## Al₂Pd₅Y (I4/mmm), r2SCAN-optimized geometry
HSE06 + Boltzmann transport with a constant mean free path results
remark: not checked against measurements
[ρ(B) − ρ(0)]/ρ(0) (orbital, B ⊥ J, mean of three axes, Bλ = 100 T nm): 0.81 %
[ρ(B) − ρ(0)]/ρ(0) (orbital, B ⊥ J, mean of three axes, Bλ = 1000 T nm): 30 %
longitudinal orbital magnetoresistance Δρ/ρ at Bℓ = 100 T nm, averaged over three axes: 0.30 %
longitudinal orbital magnetoresistance Δρ/ρ at Bℓ = 1000 T nm, averaged over three axes: 10 %

## amorphous In-Ga oxide (In:Ga = 1:5), O atom (bonded to 3 Ga; 3.06 Å from the defect) at an O vacancy holding one H (charge +1; as H on metal; the missing O was bonded to 3 Ga; nearest metals Ga at 1.9 Å, Ga at 2.1 Å, Ga at 2.3 Å, In at 3.0 Å and Ga at 3.4 Å)
r2SCAN results
remark: such values missed their lab check; a learned potential made the glass
¹⁷O quadrupolar coupling constant C_Q: 7.42 MHz
quadrupolar asymmetry parameter ηQ: 0.11

## Pd₄Ca₄Si₃ (C2/c), structure optimized with r2SCAN, axes chosen so that a > c > b
HSE06 results
ρ·λ (constant-MFP model, with ρ taken as 3/Tr σ): 31.3 ×10⁻¹⁶ Ω m²

## zircon-type ZrSiO₄, v_{O}, minimum-energy configuration at every charge state
r2SCAN results
remark: not checked against measurements
relaxation volume ΔV_rel of the +2 charge state, Fermi energy at the valence band edge: 2.2 Å³
charge-state +2 relaxation volume, Fermi level pinned to the conduction band edge: 11.0 Å³
sensitivity of the defect formation energy to biaxial tensile strain in the (001) plane, charge state +2, electron chemical potential at the VBM: -47 meV/%
strain derivative of the defect formation energy for uniaxial stress along [100] (tensile strain positive), charge state +2, EF at the VBM, minimum over defect orientations: -103 meV/%
formation energy change per unit tensile strain under [100] uniaxial stress, highest value over orientations, q = +2, EF at the valence band maximum: 58 meV/%

## gaseous Cu(acac)(CO)⁻, doublet, anion of: (acetylacetonato)(carbonyl)copper
ωB97X-D3(BJ) results
remark: the ion is at best metastable
Cu–O distance (center to ligand): 2.065 angstrom
Cu–C distance (center to ligand): 1.841 angstrom
θ(C–Cu–O): 135 °
angle subtended at Cu by two O atoms: 89 °

## bare Cu(111), ordered monolayer of the thiol C11H25NS (R-SH → RS* + ½ H2, R = 11-aminoundecyl)
optB88-vdW on rev-vdW-DF2 geometries results
remark: this kind of calculation missed its lab check; without the metal adatoms that real thiolates bind
SAM packing density with the lowest energy per adsorbate (3.64 vs 4.55 vs 5.21): 4.55 molecules/nm²

## aqueous cleavage of the Si-O bond of SiF2-O in the ring SiF2O(SiH2O)2 (a cluster model of strained SiO2) by water (helped by H3PO4), with 3 extra explicit water molecules and 1 M etchant, via an associative route
ωB97M-V/SMD//B3LYP-D4 results
remark: this method missed its lab check
relative Gibbs energy of the pre-reactive complex (25 °C, separated reactants as zero): 19.7 kJ mol⁻¹
ΔG‡(TS1) vs. separated reactants (Si–O formation, 25 °C): 49.9 kJ mol⁻¹
Gibbs free energy of the first intermediate (adduct) relative to the separated reactants at 25 °C: 37.9 kJ mol⁻¹
second-intermediate free energy referenced to the free reactants (adduct, 25 °C): 43.5 kJ mol⁻¹
ΔG(separated reactants → product complex) at 25 °C: 11.2 kJ mol⁻¹

## splitting of CH₃C(CH₂)CHC(CH₂)(CH₃)O* into co-products CH₃C(CH)CH₂* and CH₃C(CH₂)O* on the (10-15) face of ruthenium
rev-vdW-DF2 results
remark: not checked against measurements
ΔE_rxn (species adsorbed separately): -0.75 eV

## 4H-SiC, O_{C}, C_h site, net magnetic moment 0 μB when the charge is +2 and 1 μB when it is +1
r2SCAN results
remark: such energies were too low in their lab check
classical (Franck-Condon) emission energy for radiative electron capture at charge +2: 0.51 eV
E_abs for electron photoemission to the conduction band from q = +1 (vertical): 1.56 eV
classical (Franck-Condon) emission energy for radiative hole capture at charge +1: 1.05 eV
Franck-Condon photoionization energy for hole release from charge +2: 2.10 eV

## amorphous In-Ga-Zn oxide (In:Ga:Zn = 4:1:1), O atom (neighbours In at 2.06 Å (which has 5 O), In at 2.13 Å (5 O), In at 2.21 Å (5 O), In at 2.45 Å (5 O); 2.4 Å from the defect) at an O vacancy (charge +2; the missing O was bonded to 2 In and 2 Ga; nearest metals Ga at 2.2 Å, In at 2.3 Å, In at 2.5 Å, Ga at 2.8 Å and Zn at 3.3 Å)
LAK ΔSCF on r2SCAN geometries results
remark: not checked against measurements; a learned potential made the glass; includes a lasting rearrangement of the glass; without the cell's charged background, about 0.2 eV higher per unit of positive charge
ΔEB(O 1s) with respect to the pristine-film O average: 0.43 eV

## InP (F-43m), (110) surface, 18.8 Å slab, relaxed in the 1×1 cell, cut between atomic planes 2.09 Å apart, with In and P outermost on both sides, for the outermost P atom
r2SCAN results
vertical shift from the bulk lattice site (positive towards the vacuum): 0.22 angstrom
lateral atomic relaxation from the bulk-truncated position: 0.17 angstrom
Bader charge: -0.81 e
shortest P-In interatomic distance: 2.513 angstrom

## heavily boron-doped 3C-SiC (F-43m, doping concentration 1.8×10²¹ cm⁻³, 3.7% C-site substitution), neutral dopants in a periodic supercell, undoped r2SCAN lattice parameters, without SOC
TASK on r2SCAN geometries results
remark: not checked against measurements; its carriers are neither clearly free nor bound; the valence band edge is ill-defined
ΔE on doping, lowest split VBM level (minority spin): -0.299 eV
spectral weight of the lowest-lying minority-spin level derived from the valence-band edge: 46 %
minority-spin VB edge shift (doped − undoped), second-lowest split level: 0.574 eV
spectral weight of the second-lowest-energy component of the split valence band maximum in the minority-spin channel: 53 %

## hydrogen interstitial (H_i) in a-In-Ga-Zn-O with In:Ga:Zn = 1:1:2, 162-atom supercell, sample 5
r2SCAN results
remark: a learned potential made the glass; not checked against measurements; the RPA puts such levels lower in energy; the trap may ionise in a larger cell
energy separation EC − ET for the +1/-1 transition between the lowest-energy sites of the two charge states: -0.90 eV

## O-site N in amorphous In-Ga mixed oxide ([In]:[Ga] = 1:1), at an O site with original bond lengths of 1.84 and 1.86 Å (Ga–O) and 2.08 Å (In–O), EF at the CBM, relative to ½N₂ and ½O₂
HSE06 results
remark: a learned potential made the glass; not checked against measurements, and a related check on crystals missed; a single hole may be bound too weakly; one site in one model
E^f (q = 0): 4.61 eV

## Ag substituting for one Si atom at a depth of 0.3 Å in Ni/Si-terminated NiSi(111), axis convention b < a < c
r2SCAN+rVV10 on rescaled rev-vdW-DF2 geometries results
remark: the same calculation in rev-vdW-DF2 missed its lab check on pure metals
reaction energy ΔE for host + Ag(s) → Ag-substituted host + Si(s): 1.09 eV
segregation energy relative to the equivalent site 4.9 Å below the surface (negative if this site is favored): -0.93 eV

## the aqueous oxidation of the Si-Si bond of SiH2(OH)-SiH2BH3⁻ (a cluster model of boron-doped silicon) by HO2⁻, 3 further explicit waters, etchant at 1 mol/L, multistep oxidation
ωB97M-V/C-PCM//B3LYP-D4 results
remark: this method missed its lab check; continuum solvation is poor at so high a charge
relative Gibbs energy of the pre-reactive complex (25 °C, separated reactants as zero): 0.6 kJ mol⁻¹
ΔG‡(TS1) vs. separated reactants (Si–O formation, 25 °C): 28.5 kJ mol⁻¹
Gibbs free energy change for forming the intermediate adduct from the separated reactants at 25 °C: 17.7 kJ mol⁻¹
TS2 free energy relative to the sum of the isolated reactants (Si-O forms as Si-Si and O-O break with H transfer, T = 25 °C): 49.8 kJ mol⁻¹
ΔG(separated reactants → product complex) at 25 °C: -533.8 kJ mol⁻¹

## •Si≡Si3 defect near the HfSiO₄/Si(001) interface, 0.5 Å into the Si from interface 2, the lower (001) face of Si against HfSiO4, total charge +1, reaction: Si-H + H on an anion → bare Si + H2
HSE06 results
remark: one path at one site in one model; the H2 is bound to the site; this method missed its lab check
ΔETS relative to a lone neutral dangling bond, H₂ gas and a hole at Ev of Si: -0.14 eV
final-state energy relative to the isolated neutral dangling bond, gas-phase H₂ and a hole at the Si VBM: -0.20 eV

## intermediate in the aqueous oxidation of the Ge-Ge bond of GeH2F-GeH3 (a cluster model of germanium) by HO2⁻, 3 further explicit waters, etchant at 1 mol/L, multistep oxidation; at this point: adduct
ωB97M-V/SMD//B3LYP-D4 results
Wiberg bond order (WBO) of the germanium–germanium bond to the leaving group: 0.96
IAO-derived charge of the germanium center: 0.71 e
q_IAO(leaving Ge): 0.23 e
Wiberg bond index of the newly formed Ge–O bond: 0.45

## Al₃Pd₂ (P-3m1), stoichiometric composition
r2SCAN + transition-state theory with r2SCAN vibrations results
remark: this method missed its lab check on diffusion in compounds; a lower path may exist
Ea of Al net-transport diffusivity (not tracer) at 300 °C, ⊥ c: 1.67 eV
log10 D of Al (D in cm²/s, net transport, not tracer) at 100 °C, perpendicular to the c axis: -23.3
log10 D of Al (D in cm²/s, net transport, not tracer) at 300 °C, perpendicular to the c axis: -15.5
log10 D of Al (D in cm²/s, net transport, not tracer) at 400 °C, perpendicular to the c axis: -13.3
pre-exponential factor of the net-transport (non-tracer) diffusion coefficient of Al in the basal plane: 0.2 cm²/s
activation volume for net-transport (non-tracer) diffusion of Al in the basal plane: -0.59 atomic volumes

## single interstitial Co atom in a-SiOCN:H with 11% H, charge state 0, averaged over the lowest-energy site in each cell
r2SCAN results
remark: not checked against measurements; the glass is a bond-switching model
formation energy with μ_Co = E(bulk Co): 1.90 eV
solution energy referenced to the isolated Co atom: -2.72 eV

## OsSc₃C₄ (C2/m), structure optimized with r2SCAN, axes chosen so that a > c > b
HSE06 + Boltzmann transport with a constant mean free path results
remark: the same calculation in r2SCAN missed its lab check; may not be converged; so anisotropic that a polycrystal's value can lie far from the mean
directionally averaged low-field Hall coefficient R0 at T = 295 K: 2.96 ×10⁻¹⁰ m³/C

## C (Fd-3m), In on C's site
DD-RSH-CAM results
remark: not converged with the cell's size; this method missed its lab check on levels
ZPL (e⁻ capture at q = 0): 3.77 eV
lattice reorganization energy λ (e⁻ capture, initial q = 0): 0.16 eV
avg. phonon energy (e⁻ capture at q = 0): 138 meV
lower-bound estimate of the Huang–Rhys parameter S for electron trapping in charge state 0: 1.1
classical electron capture barrier ΔEb (initial charge 0): 20.70 eV
emission peak energy for radiative electron capture in charge state 0: 3.61 eV

## corundum (Al₂O₃), Agᵢ
r2SCAN results
remark: the spin is unsure; a lower state may be missing
unpaired electron number in the q = -1 state: 0.0

## the reaction AlH(N(CH3)2)2* → Al(N(CH3)2)2* + H* on Al-terminated RuAl(100)
optB88-vdW//rev-vdW-DF2 results
remark: this method puts whole depositions too far uphill
ΔE_rxn (species adsorbed separately): 0.93 eV

## clean W(110), Co atom (in C6H5CoO; bonded to 6 C, and to 3 W of the surface) of the adsorbed product of the step CoCp(CO)2 → Co(C5H5)(CO)* + CO*, surface coverage 0.88 nm⁻²
r2SCAN on r2SCAN+rVV10 geometries results
remark: the product may have lower forms
Co Bader charge (ground state): 0.16 e
final-state Bader charge of Co, including the core-hole charge: 0.12 e
core-hole-induced increase in the adsorbate's Bader electron count (overestimates CT): 0.96

## amorphous SiO2 between Pt(111) electrodes, O atom (bonded to 1 Si at 1.59 Å and 1 Pt at 2.00 Å with an angle of 132°; 1.8 Å into the amorphous SiO2 from the electrode's outer plane) in a stack
r2SCAN results
remark: one small model of the interface; the stack has a lower, rebuilt form
O Bader charge (ground state): -1.35 e
core-hole-induced increase in on-site electron occupation for bands within about 1 eV of EF: -0.05

## low-density amorphous SiO₂ network, one Xe atom, most stable site in a single supercell, center 3.6 Å from the nearest unperturbed host atom, shortest guest–host distance d(Xe–O) = 3.62 Å, static
r2SCAN+rVV10 results
remark: the glass is a bond-switching model
Bader effective charge of xenon: 0.02 e
max. atomic displ. (host atoms): 0.02 angstrom
glass strain energy: 0.00 eV

## amorphous In-Zn oxide (In:Zn = 1:1), Zn atom (bonded to 4 O; 3.02 Å from the defect) at interstitial H (charge -1; as a hydroxyl; nearest metals Zn at 2.5 Å, Zn at 2.6 Å, Zn at 2.7 Å, In at 2.8 Å and Zn at 3.0 Å)
r2SCAN results
remark: not checked against measurements; a learned potential made the glass; it may ionize in a larger cell; metals trap two of the electrons, and in HSE06 such forms are almost never as stable as charge +1; includes a lasting rearrangement of the glass; without the cell's charged background, about 0.2 eV higher per unit of positive charge; with the core hole its sign may differ
ΔEB(Zn 1s, initial state) with respect to the pristine-film Zn average: -0.16 eV
Zn 1s binding energy shift in the initial-state approximation, relative to the same atom without the defect: -0.33 eV

## Chevrel Mo₆LiS₈, r2SCAN-optimized geometry
LAK + Boltzmann transport with a constant mean free path results
remark: not checked against measurements
[ρ(B) − ρ(0)]/ρ(0) (orbital, B ⊥ J, mean of three axes, Bλ = 100 T nm): 2.4 %
[ρ(B) − ρ(0)]/ρ(0) (orbital, B ⊥ J, mean of three axes, Bλ = 1000 T nm): 52 %
longitudinal orbital magnetoresistance Δρ/ρ at Bℓ = 100 T nm, averaged over three axes: 1.6 %
longitudinal orbital magnetoresistance Δρ/ρ at Bℓ = 1000 T nm, averaged over three axes: 30 %

## GaAs (F-43m), ordered alloy with B on 1 of 8 Ga sites, neutral Ga7BAs8 cell of symmetry F-43m, in tension along [111], other stresses relaxed
r2SCAN results
[1-10] lateral strain at a longitudinal tensile strain of 1%: -0.2 %
[1-10] lateral strain at a longitudinal tensile strain of 2.5%: -0.4 %
[1-10] lateral strain at a longitudinal tensile strain of 5%: -0.8 %
[1-10] lateral strain at a longitudinal tensile strain of 7.5%: -1.0 %
[1-10] lateral strain at a longitudinal tensile strain of 8.8%: -1.1 %
[1-10] lateral strain at a longitudinal tensile strain of 10%: -1.2 %

## free-standing ZrO₂ slab (parent phase: polar orthorhombic Pca21, orientation: (011), cation layers: 7), polar axis [001], no adsorbates
HSE06 on r2SCAN+rVV10 geometries results
remark: not checked against measurements; it may have no barrier to the lower form; only metastable; the k-mesh can miss a band edge
IP of the P+ surface: 5.16 eV
ionization potential of the negatively polarized surface: 6.93 eV
E_vac − E_CBM at the positive polar face: 1.56 eV
electron affinity χ of the negatively poled surface: 3.33 eV
calculated bandgap energy (counting any surface states): 3.60 eV

## O vacancy near the monoclinic-HfO₂(001)/amorphous-SiO₂ interface, 1.7 Å into the monoclinic HfO₂ layer from interface 2, 3-fold coordinated by Hf
HSE06 results
remark: one site in one model; this method missed its lab check
Fermi-contact term A_iso for Hf-177, atom of highest spin density, q = +1: 151.5 MHz